[r2SCAN] Ba2Rh3Pt (R-3m): volume = 20 Å³ per atom